First-principles data

When F3NO4Sn3 in R3 (at p = 10 GPa) is calculated with HISS, the calculated band gap is 1.85 eV.